DFT results

crystal	case	functional	remark	cross section at the 1st of 2 maxima in the O K-edge NEXAFS spectrum [Mb]	peak absorption cross section at the oxygen K edge (2nd peak out of 2) [Mb]
reduced-density amorphous InGaZnO4 (ρ = 4.75 g cm⁻³)	O atom (neighbours Zn at 1.91 Å (which has 4 O), In at 2.10 Å (5 O), In at 2.19 Å (6 O)), quenched sample no. 6, free of defects, convolved with a 1 eV broadening function, energies calibrated on the observed peak of ZnO	r²SCAN with half a core hole	not checked against measurements; a learned potential made the glass	1.19	0.75